Simulation summary

| Formula | Space group | Case | observed | Theory | Remark | Result |
|---|---|---|---|---|---|---|
| Ba6Si | P-62m | - | - | DFT (r2SCAN) | - | calculated band gap 0.0 eV |
| CrGeTe$_{3}$ | #148 | - | - | r2SCAN+rVV10 | - | energy of formation -0.3 eV per atom |
| VNi6Al | Fm-3m | - | - | DFT (r2SCAN) | - | shear modulus 112 GPa; Young's modulus 287 GPa |
| InHfPSe6 | P1 | - | - | r2SCAN+rVV10 | - | energy of formation -0.6 eV per atom |
| Cs8CrO5(N3)3F | P1 | - | - | a learned potential, harmonic, on a structure that the potential relaxed and DFT didn't | - | lowest optical phonon at Γ (negative if imaginary) by a learned potential 21 cm⁻¹; highest phonon at Γ without the LO shift by a learned potential 2080 cm⁻¹; lowest phonon among the waves that double the cell (negative if imaginary) by a learned potential 9 cm⁻¹; most imaginary phonon (negative, or 0 if there is none) by a learned potential 0 cm⁻¹; top of the phonon spectrum by a learned potential 2099 cm⁻¹; mean phonon frequency by a learned potential 338 cm⁻¹ |
| vanadium nickel hydride V$_{2}$NiH$_{6}$ | #12 | - | - | DFT (r2SCAN) | - | shear modulus 41 GPa; Young's modulus 112 GPa |
| copper manganese sulfide CuMn$_{2}$S$_{3}$ | #72 | - | - | DFT (r2SCAN) | - | net moment 0.0 μB per atom |
| titanium molybdenum silicide TiMo$_{2}$Si | #131 | (210) facet | - | DFT (r2SCAN) | - | work function 4.3 eV |
| nickel beryllium aluminum silicide Ni$_{12}$Be$_{5}$AlSi$_{6}$ | #143 | - | - | DFT (r2SCAN) | - | volume 10 Å³ per atom |
| protactinium carbide Pa$_{3}$C$_{4}$ | #220 | - | - | DFT (r2SCAN) | - | net moment 0.0 μB per atom |
| GaCr$_{8}$Ge$_{3}$C$_{4}$ | #187 | - | - | DFT (r2SCAN) | - | bulk modulus 153 GPa |
| CuCF6 | P21 | - | - | r2SCAN+rVV10 | - | energy of formation -1.9 eV per atom |
| tantalum iridium silicide Ta$_{2}$Ir$_{5}$Si | #123 | - | - | DFT (r2SCAN) | - | energy of formation -0.6 eV per atom |
| Mn5AgGe4 | Pbcm | - | - | DFT (r2SCAN) | the magnetic order is undecided | net moment 1.6 μB per atom |
| Rh2SiSe5 | Cm | - | - | r2SCAN+rVV10 | - | density 6.35 g/cm³; energy above competing phases 90 meV/atom; cohesive energy 4.20 eV/atom |
| CuFeGa$_2$Te$_6$Tl$_2$ | P$\bar{4}$m2, tetragonal | - | - | r2SCAN+rVV10 | - | volume 30 Å³ per atom |
| TaLaON$_{2}$ | #46 | - | - | r2SCAN+rVV10 | - | bulk modulus 202 GPa |
| corundum-type In2O3 | R-3c | (11-20) surface | - | DFT (r2SCAN) | - | surface energy 1.5 J/m² |
| SiTeS | #24 | - | - | r2SCAN+rVV10 | - | shear modulus 18 GPa; Young's modulus 44 GPa |
| magnesium cadmium sulfide Mg$_{2}$Cd$_{3}$S$_{5}$ | #44 | - | - | the RPA on the volume (on r2SCAN's orbitals) | - | volume by the RPA 23.89 Å³ per atom |
| cobalt aluminum selenide CoAl$_{2}$Se$_{4}$ | #121 | - | - | r2SCAN+rVV10 | - | density 4.34 g/cm³; energy above competing phases 2 meV/atom; cohesive energy 4.12 eV/atom |
| cadmium manganese selenide CdMnSe$_{2}$ | #33 | - | - | r2SCAN+rVV10 | - | net moment 0.0 μB per atom |
| β-KrF$_{2}$ | - | - | KrF2 (solid): formation enthalpy 18.8 kJ/mol, or 0.0649 eV/atom (298 K) | the RPA on formation and cohesion (on r2SCAN's orbitals) | - | formation energy by the RPA 0.06 eV per atom; cohesive energy by the RPA 0.42 eV per atom |
| Ti4Si | R-3m | - | - | DFT (r2SCAN) | - | volume 16 Å³ per atom |